Computed values

crystal  case  method  remark  electron affinity [eV]
InSbSeTe₂  atomically thin sheet  HSE03  doubtful  4.23